Simulation summary

crystal, symmetry, case, theory, out-of-plane strain normal to (0001) [%]
ZnAl, R-3m, +2% biaxial strain in the (0001) plane, GGA-PBE, -1.950